Simulation summary

Compound; System; Theory; Remark; Ground-state defect charge q for εF at the valence-band maximum of In2O3 (bixbyite) [e]; net charge of the most stable defect state when EF coincides with EC of bixbyite In2O3 [e]
Zn on In's site near the interface of amorphous Al2O3 on bixbyite In2O3(001); 3.9 Å into the bixbyite In2O3 from interface 1; HISS; "one site in one model; shallow levels aren't counted"; 1; -1